DFT results

1. MoSrF6 (I4/m), -1% uniaxial strain parallel to [110]: r²SCAN (remark: doubtful: the cells may differ in a second way, such as a distortion that only some of them made, so their differences needn't come from the stated change; without LO-TO splitting) maximum zone-center phonon frequency (no LO-TO splitting) 642 cm-1
2. AgScBaS2Se (Cmcm): GGA-PBEsol (remark: without LO-TO splitting) maximum zone-center phonon frequency (no LO-TO splitting) 302 cm-1
3. Pt2Mo-type MoNi2 (Immm), -4.5% biaxial strain in the (001) plane: GGA-PBEsol (remark: without LO-TO splitting) maximum zone-center phonon frequency (no LO-TO splitting) 302 cm-1
4. V2LuLaO8 (I-4m2), +1% biaxial strain parallel to (001), zero out-of-plane strain: r²SCAN (remark: without LO-TO splitting) maximum zone-center phonon frequency (no LO-TO splitting) 900 cm-1
5. Ga2In2As3Sb (P3m1), -1.6% uniaxial strain parallel to [1-100]: r²SCAN (remark: without LO-TO splitting) maximum zone-center phonon frequency (no LO-TO splitting) 251 cm-1
6. ZnAu2GeS4 (I-42m), in the Ag2ZnGeS4 lattice: GGA-PBEsol (remark: without LO-TO splitting) maximum zone-center phonon frequency (no LO-TO splitting) 345 cm-1
7. TlK2RbBr4 (P2/m), in the RbK2TlCl4 lattice: SevenNet-l3i5 (machine-learned potential) (remark: without LO-TO splitting) maximum zone-center phonon frequency (no LO-TO splitting) 143 cm-1
8. CoNiO2 (R-3m), in the PtCoO2 lattice: CHGNet 0.3.0 (machine-learned potential) (remark: without LO-TO splitting) maximum zone-center phonon frequency (no LO-TO splitting) 496 cm-1